First-principles data

Task: estimate the DFT-LDA result for Mo2SSe2Te [P3m1].
Answer: min. optical phonon freq. at Γ (imag. as negative) 28.21 1/cm